Relaxed structures from a DFT study of Pd on Zr's site in HfZrO4 (P21)

They can include metastable forms and reference structures, such as a clean host or a free molecule. Learned potentials proposed many of the starting structures, and made any amorphous part.

A periodic cell (Hf16O64PdZr15, charge -4), relaxed in HSE06 with forces of up to 0.15 eV/Å left:
96
Lattice="-0.0046 0 10.5321 10.0993 0 5.2652 -0.0023 10.1551 5.266" pbc="T T T"
O 1.941 0.006 2.121
O 2.922 3.404 3.486
O 0.19 6.421 3.828
O 5.225 1.293 3.859
O 0.123 1.251 3.988
O 0.02 3.969 4.201
O 7.853 0.763 4.52
O 2.893 0.708 4.585
O 2.875 5.824 4.562
Hf 3.859 2.567 5.054
Hf 6.218 0.022 5.447
Hf 1.137 0.084 5.405
Hf 1.188 5.09 5.424
O 2.112 8.174 5.854
O 7.21 3.24 5.976
O 2.182 3.269 6.01
O 9.705 1.157 6.44
O 4.84 1.273 6.488
O 4.868 6.342 6.455
O 4.861 3.818 6.695
O 2.139 0.715 7.213
O 7.169 0.692 7.213
O 2.17 5.767 7.216
O 7.227 5.786 7.201
Zr 6.216 2.533 7.743
Zr 6.233 7.603 7.73
Zr 1.216 7.686 7.69
Zr 1.18 2.579 7.762
Zr 3.853 0.016 8.058
Zr 8.977 0.077 8.067
Zr 8.979 5.042 8.057
Zr 3.852 5.077 8.097
Zr 3.84 10.125 8.075
O 2.909 3.199 8.628
O 7.898 3.252 8.597
O 2.971 8.208 8.579
O 7.919 8.357 8.584
O 5.21 1.269 9.121
O 5.231 6.346 9.095
O 0.17 6.403 9.1
O 0.179 1.328 9.166
O 0.273 3.854 9.318
O 0.196 8.898 9.298
O 5.237 8.903 9.317
O 5.237 3.814 9.363
O 7.855 0.751 9.805
O 2.842 5.875 9.792
O 7.883 5.857 9.82
O 2.885 0.635 9.855
Hf 8.965 2.553 10.341
Hf 8.917 7.62 10.345
Hf 3.842 2.488 10.429
Hf 3.86 7.611 10.37
Hf 6.254 5.054 10.708
Hf 1.155 5.158 10.75
Hf 1.133 0.008 10.762
O 7.208 8.347 11.207
O 2.168 8.402 11.191
O 7.291 3.287 11.268
O 2.499 3.74 11.254
O 4.916 1.234 11.743
O 4.899 6.335 11.686
O 9.917 6.342 11.722
O 9.886 1.33 11.816
O 9.843 8.832 11.91
O 4.853 8.884 11.947
O 4.987 3.79 12.02
O 9.949 3.836 12.005
O 7.23 0.698 12.442
Pd 2.033 2.043 12.357
O 7.259 5.818 12.465
O 2.177 5.984 12.46
Zr 6.286 2.535 13.042
Zr 6.229 7.617 12.987
Zr 1.158 7.719 12.976
Zr 3.772 5.01 13.294
Zr 8.955 5.105 13.328
Zr 8.916 0.065 13.362
O 2.886 8.354 13.84
O 7.982 3.279 13.898
O 7.91 8.345 13.866
O 5.212 6.342 14.346
O 5.32 3.803 14.616
O 0.155 8.947 14.561
O 5.245 8.885 14.566
O 7.915 5.826 15.1
Hf 3.867 7.596 15.585
Hf 8.917 7.654 15.598
Hf 8.986 2.595 15.698
Hf 6.221 10.145 15.949
Hf 6.236 5.071 15.975
O 7.213 8.329 16.489
O 9.9 6.46 17.023
O 9.803 3.948 17.063
O 4.839 8.864 17.192
O 9.879 8.972 17.166

A periodic cell (Hf16O64PdZr15, charge +4), relaxed in DD-RSH-CAM with forces of up to 0.11 eV/Å left:
96
Lattice="-0.0046 0 10.5321 10.0993 0 5.2652 -0.0023 10.1551 5.266" pbc="T T T"
O 2.081 0.453 1.85
Pd 1.231 2.088 2.338
O 0.421 3.804 2.879
O 2.78 2.158 3.554
O 0.186 1.221 3.749
O 5.241 1.282 3.892
O 0.17 6.346 3.857
O 0.143 3.81 4.256
O 2.761 1.007 4.403
Hf 3.993 2.603 5.305
Hf 1.253 5.181 5.532
O 2.163 8.345 5.912
O 2.308 3.42 6.017
O 7.354 3.374 6.022
O 9.954 1.473 6.392
O 4.881 6.342 6.422
O 4.907 1.265 6.498
O 4.97 3.807 6.752
O 2.248 0.827 7.037
O 7.285 0.799 7.107
O 7.244 5.878 7.125
O 2.246 5.94 7.17
Zr 1.212 2.498 7.716
Zr 6.232 7.622 7.702
Zr 1.185 7.704 7.722
Zr 6.294 2.526 7.793
Zr 3.948 10.152 8.007
Zr 3.889 5.113 8.061
Zr 8.814 5.159 8.136
O 7.935 3.33 8.647
O 7.903 8.32 8.592
O 2.843 8.464 8.649
O 2.724 3.416 8.735
O 0.107 1.247 8.979
O 5.188 1.293 9.108
O 0.212 6.343 9.089
O 5.223 6.371 9.082
O 0.139 8.867 9.315
O 5.209 8.922 9.292
O 5.185 3.822 9.352
O 0.033 3.814 9.539
O 2.78 0.815 9.719
O 7.854 0.794 9.742
O 2.874 5.89 9.781
O 7.871 5.866 9.8
Hf 3.83 2.537 10.347
Hf 3.872 7.656 10.341
Hf 8.809 2.478 10.408
Hf 8.931 7.636 10.361
Hf 1.291 5.064 10.626
Hf 6.218 5.087 10.692
Hf 1.09 10.079 10.695
Hf 6.221 10.129 10.69
O 7.199 3.306 11.246
O 7.263 8.393 11.246
O 2.24 8.453 11.248
O 2.125 3.183 11.412
O 9.89 1.196 11.655
O 4.803 1.268 11.727
O 4.895 6.385 11.714
O 9.922 6.392 11.758
O 4.895 8.901 11.933
O 9.898 8.964 11.89
O 4.8 3.828 11.978
O 9.978 3.797 12.014
O 7.208 0.794 12.387
O 7.246 5.833 12.42
O 2.27 5.873 12.354
Zr 6.152 2.534 12.977
Zr 1.211 7.55 13.002
Zr 6.281 7.644 12.977
Zr 3.965 5.258 13.248
Zr 8.915 5.098 13.335
Zr 3.863 10.139 13.308
Zr 8.874 10.124 13.292
O 7.786 3.32 13.858
O 2.838 8.373 13.864
O 7.911 8.384 13.898
O 5.245 6.404 14.344
O 0.146 8.872 14.533
O 5.033 3.865 14.603
O 5.19 8.913 14.584
O 7.882 0.668 14.989
O 2.843 5.814 14.981
O 7.867 5.869 15.027
Hf 8.754 2.434 15.458
Hf 8.918 7.548 15.624
Hf 3.856 7.615 15.615
Hf 1.14 10.126 15.825
Hf 6.25 5.095 15.946
Hf 6.206 10.145 15.934
O 7.283 8.428 16.512
O 9.927 6.119 16.973
O 9.952 8.786 17.18
O 4.869 8.891 17.196
Zr 8.856 10.075 18.498

A periodic cell (Hf16O64PdZr15, charge +3, net moment 1 μB), relaxed in DD-RSH-CAM with forces of up to 0.29 eV/Å left:
96
Lattice="-0.0046 0 10.5321 10.0993 0 5.2652 -0.0023 10.1551 5.266" pbc="T T T"
O 2.179 0.625 1.854
Pd 1.268 2.247 2.312
O 0.323 3.867 2.824
O 2.732 3.105 3.321
O 0.243 1.305 3.745
O 5.235 1.264 3.838
O 0.14 6.362 3.865
O 0.094 3.847 4.216
O 2.9 0.706 4.532
O 7.887 0.662 4.464
Hf 3.909 2.45 5.184
Hf 1.222 5.168 5.521
O 2.252 3.352 5.912
O 7.375 3.386 6.03
O 2.182 8.377 5.951
O 10.005 1.453 6.432
O 4.851 6.328 6.427
O 4.925 1.242 6.479
O 4.932 3.773 6.719
O 2.25 0.807 7.106
O 7.321 0.81 7.099
O 7.191 5.871 7.13
O 2.214 5.882 7.17
Zr 1.2 2.485 7.697
Zr 6.216 7.626 7.715
Zr 1.175 7.674 7.73
Zr 6.272 2.529 7.757
Zr 8.927 0.009 8.047
Zr 3.89 5.083 8.042
Zr 8.749 5.19 8.142
Zr 3.9 10.117 8.077
O 7.909 8.318 8.596
O 2.861 8.364 8.62
O 7.895 3.343 8.657
O 2.751 3.364 8.671
O 0.117 1.257 8.997
O 5.206 1.276 9.099
O 5.214 6.345 9.085
O 0.194 6.351 9.1
O 5.18 3.805 9.346
O 0.168 8.897 9.315
O 5.229 8.881 9.318
O 0.02 3.827 9.549
O 2.813 0.788 9.744
O 7.884 0.78 9.751
O 2.87 5.85 9.782
O 7.841 5.888 9.82
Hf 3.842 2.516 10.337
Hf 8.827 2.468 10.403
Hf 3.876 7.617 10.359
Hf 8.934 7.651 10.366
Hf 1.26 5.101 10.631
Hf 6.196 5.072 10.701
Hf 1.23 10.109 10.655
Hf 6.233 10.098 10.704
O 7.205 3.3 11.248
O 2.088 3.223 11.311
O 2.224 8.371 11.254
O 7.264 8.376 11.269
O 9.942 1.206 11.641
O 4.834 1.262 11.721
O 4.873 6.343 11.73
O 9.91 6.396 11.76
O 9.924 8.974 11.911
O 4.786 3.794 11.97
O 9.964 3.803 12.003
O 4.906 8.871 11.958
O 7.249 0.791 12.379
O 7.232 5.805 12.435
O 2.235 5.851 12.374
Zr 6.167 2.524 12.965
Zr 1.2 7.559 13.008
Zr 6.277 7.606 13.011
Zr 3.89 5.167 13.289
Zr 3.877 10.127 13.311
Zr 8.898 5.084 13.357
O 7.814 3.294 13.866
O 2.835 8.377 13.879
O 7.923 8.393 13.892
O 5.204 6.356 14.352
O 5.09 3.801 14.608
O 0.16 8.893 14.56
O 5.208 8.888 14.596
O 2.81 5.837 15.006
O 7.84 5.884 15.032
Hf 8.761 2.417 15.48
Hf 3.857 7.615 15.62
Hf 8.918 7.58 15.626
Hf 6.206 5.067 15.936
Hf 1.172 10.138 15.867
Hf 6.212 10.138 15.951
O 7.284 8.424 16.525
O 9.889 6.142 16.978
O 9.952 8.779 17.2
O 4.879 8.88 17.203
Zr 8.893 10.07 18.486

A periodic cell (Hf16O64PdZr15, charge +2), relaxed in DD-RSH-CAM with forces of up to 0.29 eV/Å left:
96
Lattice="-0.0046 0 10.5321 10.0993 0 5.2652 -0.0023 10.1551 5.266" pbc="T T T"
O 2.212 0.652 1.847
Pd 1.332 2.281 2.341
O 0.353 3.881 2.85
O 2.847 3.107 3.315
O 5.249 1.242 3.827
O 0.276 1.312 3.768
O 0.13 6.372 3.856
O 0.091 3.857 4.235
O 2.901 0.679 4.545
O 7.879 0.659 4.465
O 2.797 5.84 4.492
Hf 3.831 2.481 5.091
Hf 1.225 5.151 5.535
O 2.247 3.358 6.02
O 7.378 3.394 6.026
O 2.183 8.389 5.954
O 10.006 1.465 6.444
O 4.847 6.342 6.421
O 4.902 1.26 6.457
O 4.929 3.796 6.707
O 2.227 0.791 7.122
O 7.316 0.815 7.095
O 7.189 5.871 7.13
O 2.211 5.891 7.181
Zr 1.21 2.495 7.716
Zr 6.252 2.537 7.73
Zr 6.21 7.627 7.715
Zr 1.177 7.677 7.729
Zr 8.939 0.033 8.043
Zr 3.887 5.077 8.034
Zr 8.752 5.18 8.14
Zr 3.902 10.131 8.069
O 7.899 3.326 8.643
O 7.907 8.323 8.59
O 2.859 8.367 8.612
O 2.75 3.372 8.707
O 0.117 1.257 9.017
O 5.214 1.269 9.091
O 5.209 6.338 9.071
O 0.188 6.352 9.098
O 5.186 3.801 9.331
O 0.161 8.902 9.313
O 5.228 8.872 9.319
O 0.018 3.828 9.566
O 2.814 0.798 9.746
O 7.9 0.768 9.753
O 2.863 5.856 9.78
O 7.84 5.887 9.811
Hf 3.853 2.522 10.348
Hf 8.835 2.463 10.401
Hf 3.878 7.612 10.36
Hf 8.925 7.653 10.364
Hf 1.172 0.007 10.616
Hf 1.259 5.106 10.635
Hf 6.188 5.07 10.701
Hf 1.219 10.11 10.66
Hf 6.211 10.112 10.703
O 7.224 3.297 11.245
O 2.215 8.36 11.245
O 2.113 3.253 11.33
O 7.252 8.371 11.261
O 9.936 1.21 11.658
O 4.857 1.258 11.706
O 4.874 6.339 11.709
O 9.912 6.396 11.752
O 4.834 3.796 11.932
O 9.924 8.98 11.918
O 9.955 3.802 12.023
O 4.895 8.872 11.959
O 7.257 0.782 12.372
O 7.239 5.801 12.428
O 2.222 5.851 12.382
Zr 6.175 2.52 12.968
Zr 1.197 7.563 13.011
Zr 6.256 7.582 13.008
Zr 3.813 5.034 13.304
Zr 3.876 10.143 13.298
Zr 8.893 5.078 13.358
O 7.832 3.28 13.862
O 2.826 8.391 13.874
O 7.914 8.394 13.879
O 5.166 6.321 14.334
O 5.146 3.783 14.604
O 0.155 8.902 14.572
O 5.205 8.874 14.589
O 7.826 5.888 15.025
Hf 8.766 2.404 15.499
Hf 3.845 7.607 15.601
Hf 8.907 7.583 15.613
Hf 6.19 5.071 15.929
Hf 6.216 10.13 15.943
O 7.274 8.411 16.515
O 9.878 6.143 16.971
O 9.943 8.777 17.198
O 4.881 8.885 17.2
Zr 8.899 10.077 18.497

A periodic cell (Hf16O64PdZr15, charge +1, net moment 1 μB), relaxed in DD-RSH-CAM with forces of up to 0.18 eV/Å left:
96
Lattice="-0.0046 0 10.5321 10.0993 0 5.2652 -0.0023 10.1551 5.266" pbc="T T T"
O 2.19 0.637 1.937
Pd 1.172 2.291 2.157
O 2.591 3.212 3.236
O 0.173 1.387 3.677
O 5.236 1.264 3.837
O 0.167 6.396 3.844
O 2.888 0.733 4.542
O 7.92 0.76 4.537
O 2.838 5.809 4.515
Hf 3.883 2.465 5.177
Hf 1.158 5.103 5.464
O 2.214 3.308 5.916
O 7.254 3.306 5.992
O 2.219 8.357 5.985
O 10.001 1.284 6.382
O 4.878 6.325 6.448
O 4.904 1.25 6.464
O 4.886 3.786 6.728
O 2.238 0.773 7.149
O 7.285 0.778 7.151
O 2.194 5.845 7.2
O 7.234 5.807 7.175
Zr 1.19 2.525 7.737
Zr 1.177 7.627 7.744
Zr 6.268 7.572 7.749
Zr 6.247 2.542 7.757
Zr 8.92 0.012 8.06
Zr 3.849 5.072 8.075
Zr 8.94 5.057 8.116
Zr 3.918 10.101 8.088
O 2.841 3.286 8.63
O 7.862 3.309 8.646
O 2.862 8.337 8.635
O 7.899 8.401 8.631
O 0.152 1.277 9.037
O 5.225 1.26 9.102
O 5.189 6.34 9.101
O 0.168 6.368 9.119
O 0.179 8.929 9.335
O 0.115 3.825 9.406
O 5.212 3.804 9.362
O 5.219 8.876 9.365
O 10.081 3.969 9.543
O 2.857 0.734 9.795
O 7.92 0.747 9.794
O 2.836 5.792 9.845
O 7.842 5.909 9.8
Hf 3.896 2.496 10.341
Hf 8.907 2.556 10.369
Hf 3.859 7.587 10.37
Hf 8.921 7.628 10.36
Hf 1.16 5.047 10.74
Hf 6.236 5.079 10.695
Hf 1.221 10.15 10.678
Hf 6.26 10.13 10.701
O 2.14 3.156 11.215
O 7.238 3.323 11.272
O 2.221 8.391 11.262
O 7.272 8.389 11.277
O 9.97 1.272 11.65
O 4.873 1.248 11.728
O 4.876 6.34 11.742
O 9.903 6.369 11.746
O 9.943 8.912 11.944
O 4.805 3.783 11.988
O 4.909 8.874 11.983
O 9.956 3.807 12.072
O 7.259 0.79 12.425
O 2.203 5.841 12.429
O 7.233 5.826 12.448
Zr 6.211 2.539 12.993
Zr 1.181 7.616 12.999
Zr 6.269 7.617 13.017
Zr 3.883 5.161 13.303
Zr 3.877 10.125 13.323
Zr 8.909 5.096 13.352
O 7.836 3.322 13.919
O 2.853 8.359 13.898
O 7.921 8.379 13.901
O 5.219 6.351 14.364
O 5.059 3.801 14.609
O 0.172 8.899 14.579
O 5.225 8.879 14.625
O 7.871 5.861 15.082
Hf 8.869 2.54 15.597
Hf 3.882 7.589 15.639
Hf 8.929 7.615 15.639
Hf 1.215 10.086 15.9
Hf 6.223 5.055 15.975
Hf 6.255 10.13 15.973
O 7.28 8.387 16.541
O 9.919 6.325 17
O 4.91 8.857 17.247
O 9.946 8.881 17.22
O 9.997 3.779 17.357
Zr 8.91 10.149 18.553

A periodic cell (Hf16O64PdZr15), relaxed in DD-RSH-CAM with forces of up to 0.28 eV/Å left:
96
Lattice="-0.0046 0 10.5321 10.0993 0 5.2652 -0.0023 10.1551 5.266" pbc="T T T"
O 2.21 0.652 1.937
Pd 1.253 2.316 2.201
O 2.733 3.217 3.281
O 0.213 1.39 3.709
O 5.246 1.247 3.825
O 0.156 6.398 3.83
O 2.885 0.704 4.549
O 2.821 5.822 4.537
O 7.917 0.763 4.552
Hf 3.802 2.497 5.066
Hf 1.209 0.003 5.416
Hf 1.157 5.077 5.458
O 2.201 3.305 5.994
O 7.268 3.321 5.992
O 2.221 8.368 5.985
O 4.88 1.269 6.44
O 10.025 1.305 6.419
O 4.874 6.34 6.444
O 4.878 3.809 6.704
O 2.213 0.752 7.167
O 7.281 0.781 7.151
O 2.187 5.844 7.2
O 7.231 5.81 7.174
Zr 1.195 2.531 7.75
Zr 6.226 2.551 7.725
Zr 1.182 7.627 7.739
Zr 6.262 7.571 7.746
Zr 8.934 0.029 8.06
Zr 3.845 5.068 8.064
Zr 8.932 5.051 8.11
Zr 3.924 10.108 8.087
O 7.854 3.291 8.634
O 2.866 8.33 8.625
O 7.897 8.405 8.625
O 2.847 3.283 8.651
O 0.158 1.276 9.068
O 5.229 1.26 9.092
O 5.18 6.337 9.088
O 0.163 6.368 9.111
O 5.216 3.801 9.343
O 0.173 8.932 9.333
O 0.128 3.824 9.414
O 5.218 8.869 9.365
O 10.051 3.978 9.555
O 2.861 0.745 9.801
O 7.932 0.735 9.797
O 2.832 5.79 9.845
O 7.832 5.912 9.795
Hf 3.907 2.503 10.354
Hf 8.909 2.551 10.37
Hf 3.856 7.58 10.376
Hf 8.908 7.623 10.361
Hf 1.155 5.056 10.749
Hf 6.224 5.076 10.697
Hf 6.239 10.143 10.705
O 2.169 3.186 11.241
O 7.254 3.319 11.271
O 2.206 8.382 11.253
O 7.26 8.386 11.271
O 4.889 1.244 11.718
O 9.958 1.275 11.674
O 4.877 6.334 11.72
O 9.909 6.365 11.734
O 9.942 8.916 11.947
O 4.858 3.788 11.953
O 4.895 8.876 11.982
O 9.951 3.806 12.082
O 7.264 0.777 12.422
O 2.188 5.843 12.435
O 7.239 5.822 12.443
Zr 6.221 2.538 12.994
Zr 1.174 7.619 12.999
Zr 6.241 7.594 13.013
Zr 8.915 0.004 13.305
Zr 3.797 5.024 13.321
Zr 8.907 5.09 13.349
Zr 3.873 10.139 13.312
O 7.862 3.306 13.917
O 2.84 8.375 13.894
O 7.911 8.379 13.887
O 5.184 6.319 14.349
O 5.135 3.784 14.604
O 0.167 8.902 14.592
O 5.222 8.87 14.618
O 7.865 5.864 15.075
Hf 8.891 2.54 15.624
Hf 3.872 7.579 15.616
Hf 8.923 7.62 15.624
Hf 1.213 10.105 15.912
Hf 6.207 5.065 15.963
Hf 6.254 10.124 15.965
O 7.275 8.379 16.532
O 9.908 6.341 16.988
O 4.915 8.865 17.248
O 9.939 8.892 17.223
O 10.013 3.8 17.359

A periodic cell (Hf16O64PdZr15, charge -1, net moment 1 μB), relaxed in DD-RSH-CAM:
96
Lattice="-0.0046 0 10.5321 10.0993 0 5.2652 -0.0023 10.1551 5.266" pbc="T T T"
O 2.223 0.416 1.907
Pd 1.328 2.317 2.34
O 2.823 3.208 3.345
O 0.25 1.348 3.828
O 5.263 1.26 3.849
O 0.164 6.395 3.82
O 0.004 3.954 4.198
O 2.84 5.796 4.537
O 2.902 0.694 4.563
O 7.932 0.744 4.573
Hf 3.834 2.504 5.085
Hf 1.196 0.029 5.427
Hf 1.157 5.08 5.434
O 2.166 8.263 5.923
O 2.19 3.29 5.992
O 7.19 3.253 5.954
O 4.877 6.334 6.439
O 4.88 1.257 6.467
O 10.021 1.326 6.487
O 4.86 3.804 6.706
O 2.201 0.748 7.182
O 7.274 0.752 7.177
O 2.173 5.808 7.2
O 7.231 5.802 7.164
Zr 6.224 2.54 7.724
Zr 1.182 2.551 7.746
Zr 1.196 7.635 7.715
Zr 6.258 7.574 7.735
Zr 8.968 0.053 8.066
Zr 3.84 5.067 8.072
Zr 8.941 5.051 8.059
Zr 3.923 10.1 8.093
O 2.862 3.265 8.647
O 7.875 3.277 8.612
O 2.897 8.27 8.608
O 7.904 8.39 8.608
O 0.167 1.289 9.11
O 5.23 1.26 9.111
O 5.195 6.333 9.083
O 0.158 6.372 9.098
O 0.191 3.821 9.314
O 5.216 3.8 9.35
O 0.191 8.927 9.321
O 5.23 8.865 9.363
O 2.857 0.748 9.814
O 7.939 0.743 9.81
O 2.843 5.778 9.843
O 7.845 5.894 9.791
Hf 8.911 7.621 10.348
Hf 3.878 2.521 10.374
Hf 8.931 2.564 10.362
Hf 3.857 7.577 10.373
Hf 1.132 5.058 10.74
Hf 6.232 5.073 10.693
Hf 6.249 10.147 10.711
O 2.206 8.383 11.239
O 2.179 3.24 11.297
O 7.258 3.309 11.262
O 7.249 8.363 11.251
O 4.879 1.254 11.734
O 9.938 1.299 11.723
O 4.879 6.331 11.713
O 9.909 6.362 11.721
O 9.918 8.911 11.938
O 4.877 3.79 11.962
O 9.935 3.82 12.013
O 4.897 8.876 11.983
O 7.249 0.763 12.439
O 2.175 5.832 12.444
O 7.242 5.821 12.441
Zr 6.233 2.541 13.009
Zr 1.17 7.642 12.987
Zr 6.247 7.603 13.007
Zr 8.919 0.023 13.332
Zr 3.805 5.022 13.319
Zr 8.92 5.095 13.33
Zr 3.873 10.144 13.323
O 7.89 3.308 13.91
O 2.861 8.365 13.874
O 7.919 8.384 13.874
O 5.189 6.325 14.339
O 5.168 3.796 14.603
O 0.168 8.906 14.582
O 5.228 8.877 14.615
O 7.876 5.86 15.073
Hf 8.931 2.578 15.646
Hf 3.871 7.574 15.606
Hf 8.927 7.638 15.608
Hf 1.197 10.122 15.947
Hf 6.218 5.052 15.957
Hf 6.248 10.139 15.965
O 7.268 8.376 16.519
O 9.943 6.419 16.984
O 9.752 3.926 17.084
O 4.906 8.86 17.232
O 9.936 8.931 17.214

A periodic cell (Hf16O64PdZr15, charge -2), relaxed in DD-RSH-CAM:
96
Lattice="-0.0046 0 10.5321 10.0993 0 5.2652 -0.0023 10.1551 5.266" pbc="T T T"
Pd 1.375 2.374 2.354
O 2.882 3.233 3.362
O 0.173 6.422 3.82
O 5.256 1.27 3.866
O 0.236 1.36 3.879
O 2.87 5.758 4.535
O 2.897 0.692 4.557
O 7.919 0.75 4.567
Hf 3.845 2.523 5.078
Hf 6.24 0.006 5.446
Hf 1.173 0.062 5.423
Hf 1.163 5.117 5.449
O 2.075 8.083 5.791
O 7.173 3.241 5.952
O 2.179 3.282 5.983
O 4.883 6.33 6.438
O 4.871 1.259 6.481
O 10.043 1.34 6.48
O 4.858 3.81 6.71
O 2.187 0.746 7.199
O 7.276 0.758 7.176
O 2.17 5.792 7.219
O 7.236 5.81 7.17
O 2.077 10.041 7.264
Zr 6.222 2.541 7.728
Zr 1.181 2.572 7.747
Zr 6.25 7.577 7.73
Zr 1.243 7.733 7.669
Zr 8.997 0.098 8.067
Zr 3.838 5.08 8.084
Zr 8.953 5.059 8.06
Zr 3.866 10.044 8.104
O 2.88 3.246 8.635
O 7.879 3.281 8.605
O 2.978 8.13 8.621
O 7.895 8.397 8.601
O 0.149 1.314 9.105
O 5.215 1.264 9.124
O 5.22 6.333 9.095
O 0.181 6.416 9.095
O 0.213 3.842 9.3
O 0.193 8.954 9.307
O 5.222 3.802 9.358
O 5.218 8.879 9.362
O 10.084 3.998 9.491
O 7.916 0.755 9.811
O 7.853 5.895 9.796
O 2.84 0.743 9.883
O 2.875 5.74 9.872
Hf 8.906 7.632 10.347
Hf 3.863 2.543 10.395
Hf 8.935 2.578 10.361
Hf 3.863 7.558 10.401
Hf 1.133 5.082 10.742
Hf 6.247 5.072 10.698
O 2.197 8.396 11.218
O 7.213 8.352 11.23
O 2.204 3.312 11.289
O 7.258 3.304 11.266
O 9.919 1.32 11.745
O 4.898 6.323 11.722
O 9.906 6.381 11.733
O 4.819 1.239 11.763
O 9.832 8.916 11.892
O 4.896 3.785 11.969
O 9.938 3.841 12.016
O 4.888 8.886 11.991
O 7.222 0.762 12.443
O 7.258 5.83 12.445
O 2.182 5.873 12.447
Zr 6.231 2.541 13.032
Zr 6.259 7.614 13.008
Zr 1.165 7.67 12.977
Zr 8.911 0.044 13.334
Zr 3.8 5.014 13.318
Zr 8.951 5.129 13.332
Zr 3.865 10.152 13.336
O 7.9 3.321 13.911
O 2.875 8.37 13.852
O 7.92 8.402 13.869
O 5.195 6.335 14.338
O 5.202 3.809 14.608
O 0.155 8.934 14.562
O 5.227 8.884 14.612
O 7.885 5.882 15.073
Hf 8.942 2.592 15.644
Hf 3.872 7.553 15.59
Hf 8.935 7.661 15.594
Hf 6.236 5.054 15.962
Hf 1.165 10.104 15.97
Hf 6.225 10.149 15.97
O 7.257 8.386 16.512
O 9.675 3.993 17.015
O 9.949 6.457 16.99
O 4.879 8.843 17.218
O 9.926 8.961 17.199

A periodic cell (Hf16O64PdZr15, charge -3, net moment 1 μB), relaxed in DD-RSH-CAM:
96
Lattice="-0.0046 0 10.5321 10.0993 0 5.2652 -0.0023 10.1551 5.266" pbc="T T T"
Pd 1.451 2.354 2.328
O 3.011 3.32 3.409
O 0.183 6.408 3.813
O 5.237 1.28 3.868
O 0.129 1.258 3.966
O 7.881 0.751 4.536
O 2.877 5.782 4.537
O 2.877 0.708 4.562
Hf 3.874 2.551 5.072
Hf 6.229 0.009 5.444
Hf 1.143 0.061 5.421
Hf 1.177 5.096 5.438
O 2.081 8.096 5.8
O 7.198 3.232 5.97
O 2.181 3.27 5.971
O 9.883 1.22 6.431
O 4.892 6.332 6.441
O 4.865 1.261 6.487
O 4.876 3.813 6.699
O 2.171 0.734 7.203
O 7.234 0.731 7.187
O 2.182 5.788 7.207
O 7.254 5.811 7.186
O 2.028 10.047 7.289
Zr 6.227 2.527 7.735
Zr 6.247 7.59 7.73
Zr 1.238 7.72 7.672
Zr 1.19 2.568 7.752
Zr 3.855 0.007 8.071
Zr 8.977 0.071 8.067
Zr 8.976 5.035 8.054
Zr 3.85 5.085 8.075
Zr 3.835 10.075 8.103
O 2.914 3.238 8.581
O 7.888 3.27 8.604
O 2.979 8.16 8.61
O 7.899 8.382 8.598
O 0.156 1.309 9.116
O 5.198 1.262 9.119
O 5.235 6.341 9.088
O 0.18 6.399 9.083
O 0.24 3.834 9.296
O 0.191 8.909 9.308
O 5.211 8.897 9.35
O 5.233 3.811 9.355
O 10.096 3.967 9.485
O 7.843 0.756 9.805
O 2.873 5.8 9.826
O 7.874 5.873 9.801
O 2.816 0.755 9.893
Hf 8.91 7.616 10.348
Hf 8.938 2.546 10.357
Hf 3.868 2.554 10.393
Hf 3.861 7.574 10.389
Hf 1.164 5.092 10.729
Hf 6.259 5.066 10.7
O 2.315 3.47 11.177
O 2.191 8.395 11.215
O 7.213 8.351 11.222
O 7.272 3.296 11.271
O 4.922 6.341 11.7
O 9.916 6.35 11.718
O 4.812 1.247 11.767
O 9.898 1.317 11.787
O 9.828 8.855 11.909
O 4.94 3.8 11.979
O 9.955 3.83 12.011
O 4.875 8.889 11.988
O 7.208 0.744 12.446
O 2.209 5.914 12.436
O 7.269 5.832 12.45
Zr 6.246 2.547 13.043
Zr 6.25 7.618 12.999
Zr 1.167 7.673 12.974
Zr 8.903 0.05 13.341
Zr 3.821 5.023 13.32
Zr 8.964 5.11 13.324
O 7.94 3.297 13.894
O 2.869 8.381 13.857
O 7.914 8.378 13.871
O 5.21 6.348 14.342
O 5.307 3.82 14.613
O 0.144 8.932 14.569
O 5.217 8.89 14.608
O 7.908 5.853 15.081
Hf 3.87 7.561 15.592
Hf 8.931 7.64 15.599
Hf 8.96 2.577 15.655
Hf 6.259 5.056 15.975
Hf 1.134 10.11 15.99
Hf 6.201 10.15 15.975
O 7.243 8.368 16.504
O 9.714 3.971 17.017
O 9.954 6.452 16.996
O 4.856 8.849 17.22
O 9.913 8.956 17.196
